{"compound": "orthorhombic PdSe2F", "space_group": "No. 20", "system": "uniaxially strained by +1% along [100]", "method": "PBEsol", "volume [Å³ per atom]": 18.5}